{"compound": "low-density a-InGaZnO4 model with ρ = 5.53 g·cm⁻³", "system": "Ga atom (bonded to 4 O at 1.81 to 1.88 Å), defect-free, melt-quenched sample 6", "method": "LAK on r2SCAN geometries", "remark": "such values missed their lab check; a learned potential made the glass; the sign means little, as η is near 1", "⁷¹Ga quadrupole coupling constant (C_Q) [MHz]": 7.5}